Computed values

Al₈CuAgW₂ (P312) by MS-B86bl → DOS near EF (about ±0.4 eV) 0.490 states/eV per atom
InLaF₄ (C2/c) by DFT-r2SCAN → ρ 4.396 g/cm^3, avg. NN distance rNN 2.341 angstrom, length of lattice vector a 13.97 angstrom, unit-cell edge length b 5.947 angstrom, c 6.359 angstrom, β (conventional cell) 109.5 deg